LAK on r2SCAN geometries run on InGaZnO4 in a low-density amorphous state at 5.24 g/cm³, O atom (bonded to 1 In, 1 Ga and 2 Zn; 2.61 Å from the defect) at an O vacancy holding one H (charge -1; as H on metal; the missing O was bonded to 2 Ga and 1 Zn; nearest metals Ga at 1.4 Å, Ga at 1.4 Å, Zn at 1.9 Å, Ga at 3.8 Å and In at 3.8 Å) (remark: such values missed their lab check; a learned potential made the glass; metals trap two of the electrons, and in HSE06 such forms are almost never as stable as charge +1) finished: nuclear quadrupole coupling constant C_Q of ¹⁷O = 2.31 MHz